Sc$_{2}$GaAl$_{2}$N$_{5}$ (R3m, #160), neutral vacancy on the scandium sublattice (site 2 of 2), supercell size: 40 atoms by HSEsol (remark: doubtful) -> net spin moment of the cell 0.251 μB, largest spin moment on one atom 0.275 μB
IrRh$_{2}$Pt(11$\bar{2}$0) surface (R$\bar{3}$m, #166), 6.8 Å slab by PBEsol -> density of states within about 0.2 eV of the Fermi level 1.588 states/eV per atom
BaZnIn$_{3}$ (I4mm, #107), neutral indium-on-barium antisite defect, supercell size: 25 atoms by r²SCAN -> mean outward shift of the defect site's first shell of neighbours -0.025 Å, largest shift of a host atom 0.092 Å
Cd6SeTe5 (P1), I substituting for Se, 1 in 4 by r²SCAN -> lattice constant a 4.638 Å, lattice constant b 7.522 Å, lattice constant c 12.21 Å, mean distance from the doped site to its 4 nearest neighbours 3.095 Å, change in volume per atom 2.114 %
GaAlS$_{3}$(010) surface (Pnma, #62), 5.3 Å slab by HSE06 -> computed smallest direct gap 3.327 eV
La$_{2}$Cu$_{3}$CdSn$_{4}$ (P$\bar{4}$m2, #115) by r2SCAN-L -> volume 22.9 Å³ per atom
Cd$_{5}$S$_{2}$Se$_{3}$ (Cm, #8), cadmium-site aluminum (site 4 of 5), on 1 of 15 sublattice sites by AM05 (remark: doubtful: the moment doesn't fit the electron count, so bands are partly filled on this k-mesh) -> computed widest gap near the Fermi level 0.397 eV, computed gap between filled and empty levels 0.000 eV
CuPtSb(110) surface (F$\bar{4}$3m, #216), 10.7 Å slab by r²SCAN -> surface energy 0.93 J/m²
Sc3Cu7Zn2 (R-3m) by PBEsol -> density of states within about 0.4 eV of the Fermi level 0.673 states/eV per atom, shear modulus (Hill average) 48.24 GPa, Young's modulus (Hill average) 127.8 GPa, elastic constant C11 183.1 GPa, elastic constant C12 91.72 GPa, elastic constant C13 83.64 GPa
SnGe$_{4}$Si (Pm, #6), neutral silicon-on-germanium antisite defect (site 2 of 8), supercell size: 24 atoms by PBEsol -> density of states within about 0.4 eV of the Fermi level 0.078 states/eV per atom
Cs2Rb4Au6SbAs3 (Pm) by r2SCAN0 -> computed band gap 2.42 eV
Sc$_{3}$PdGa$_{5}$ (P$\bar{6}$2m, #189) by PBEsol+DMFT -> largest lasting moment of a d shell in the paramagnet 0.012 μB, largest instantaneous moment of a d shell 0.771 μB
Y3GeTe2 (C2/m), I substituting for Te (site 1 of 3), 1 in 12 by vdW-DF3-opt1 (remark: doubtful: it includes the strain energy of another functional's geometry) -> substitution energy 0.74 eV
ScAlN$_{2}$ (P4mm, #99), scandium-site zirconium (site 1 of 3), on 1 of 12 sublattice sites by PET-MAD-S 1.6+D3(BJ) (machine-learned potential) -> substitution energy 0.58 eV
Ta2WVS8 (P3m1), As incorporated on the S sublattice (site 6 of 8), 1 of 24 replaced by HSE06+D3(BJ) -> largest spin moment on one atom 1.133 μB
ZnGeP$_{2}$ (C2, #5) by HSE06 -> lattice constant a 5.392 Å, lattice constant b 5.392 Å, lattice constant c 5.524 Å, density 4.135 g/cm³, mean distance to the nearest neighbour 2.354 Å, mean distance from Ge to its 4 nearest neighbours 2.354 Å [experiment: ZnGeP2 (chalcopyrite, I-42d): density 4.175 g/cm³]